Simulation summary

Calculations on MoOS (P4/nmm, tetragonal) with LDA yield an energy of formation of -1.1 eV per atom. Calculations on NiCuSi (F-43m) with r2SCAN (remark: doubtful: it includes the strain energy of another functional's geometry) yield an energy of formation of -0.1 eV per atom. With PBEsol, we obtain for CsRbTeSe$_{4}$ (Cm, monoclinic) an energy of formation of -0.6 eV per atom. With PET-MAD-S 1.6 (machine-learned potential), we obtain for a two-dimensional crystal of AgF$_{2}$ (silver fluoride) (P2$_{1}$/c, monoclinic) (1 layer) (remark: doubtful: it includes the strain energy of another functional's geometry) an energy of formation of -1.2 eV per atom. Calculations on epsilon-In$_{2}$S$_{3}$ with PBE yield an energy of formation of -0.5 eV per atom. When In2S3 (I41/amd) is measured, the formation enthalpy is -355.6 kJ/mol (298 K). Calculations on CdPbSSe (I$\bar{4}$m2, tetragonal) with PBEsol yield an energy of formation of -0.5 eV per atom. Calculations on CsMgCl$_{3}$ (cesium magnesium chloride) (R$\bar{3}$m, rhombohedral) with r2SCAN yield an energy of formation of -2.3 eV per atom. With PBEsol, we obtain for Si$_{2}$CSn (Cm, monoclinic) an energy of formation of 0.5 eV per atom. With r2SCAN+D3(BJ)-ATM, we obtain for HfZr4 (P-6m2) an energy of formation of 0.0 eV per atom. With PBEsol, we obtain for Hf$_{2}$ZrSi$_{3}$N$_{8}$ (P1, triclinic) an energy of formation of -1.2 eV per atom. With r2SCAN+rVV10, we obtain for Sn$_{2}$S$_{3}$Se (Cm, monoclinic) (remark: doubtful: it includes the strain energy of another functional's geometry) an energy of formation of -0.5 eV per atom. Calculations on Ta$_{2}$WS$_{6}$ (tantalum tungsten sulfide) (Cm, monoclinic) with MS2 (remark: doubtful: it includes the strain energy of another functional's geometry) yield an energy of formation of -1.0 eV per atom. With PBE, we obtain for fluorite-type CoSi$_{2}$ (Fm$\bar{3}$m, cubic) (remark: doubtful: it includes the strain energy of another functional's geometry) an energy of formation of -0.5 eV per atom. As measured, CoSi2 (Fm-3m) has a formation enthalpy of -103 kJ/mol, or -0.357 eV/atom. With PET-OMAD-S (machine-learned potential), we obtain for Hf4ZrC5 (C2/m) an energy of formation of -1.0 eV per atom. With PBE, we obtain for In2GaAl2As5 (Cm) an energy of formation of -0.4 eV per atom. Calculations on TaPO$_{5}$ (C2/c, monoclinic) with r2SCAN yield an energy of formation of -2.8 eV per atom. Calculations on TiSi (titanium silicide) (Cmmm, orthorhombic) with PBE (remark: doubtful: it includes the strain energy of another functional's geometry) yield an energy of formation of -0.5 eV per atom. As measured, TiSi (Pnma) has a formation enthalpy of -39.2 kcal/mol (298 K). Calculations on a two-dimensional crystal of InGaS$_{2}$ (indium gallium sulfide) with LDA (remark: doubtful: it includes the strain energy of another functional's geometry) yield an energy of formation of -0.6 eV per atom. With SevenNet-0 (machine-learned potential), we obtain for CrMoN$_{2}$ (chromium molybdenum nitride) (P6$_{3}$/mmc, hexagonal) an energy of formation of -0.4 eV per atom. Calculations on InGaSb$_{2}$ (indium gallium antimonide) (P3m1, trigonal) with SevenNet-l3i5 (machine-learned potential) yield an energy of formation of -0.1 eV per atom. With PBE+D3(BJ), we obtain for LuSbO$_{3}$ (R$\bar{3}$, rhombohedral) (remark: doubtful: it includes the strain energy of another functional's geometry) an energy of formation of -2.4 eV per atom. With PBE, we obtain for ScAlO$_{3}$ (scandium aluminum oxide) (R$\bar{3}$, rhombohedral) (remark: doubtful: it includes the strain energy of another functional's geometry) an energy of formation of -3.3 eV per atom. With LDA, we obtain for HfZr$_{2}$AlC$_{4}$ (hafnium zirconium aluminum carbide) (Pmmm, orthorhombic) (remark: doubtful: it includes the strain energy of another functional's geometry) an energy of formation of -0.5 eV per atom. Calculations on CoAgCuIn intermetallic (P3m1, trigonal) with PBEsol yield an energy of formation of 0.2 eV per atom.